Computed values

ferroelectric Pca2_1 Hf0.5Zr0.5O2(111) film sandwiched between Ru(0001) electrodes under short-circuit conditions, 6 cation planes thick, ordered alloy, hcp Ru strained to fit the film, abrupt single-domain model, polarization counted from cubic fluorite, with W in place of the metal of the electrode's first plane at its top interface by PBEsol on r²SCAN+rVV10 geometries (remark: not checked against measurements) -> difference in electron barrier height averaged over both contacts (upward minus downward polarisation) -0.26 eV, energy asymmetry between the polar states, E(Pup) − E(P_down) 0.05 J m-2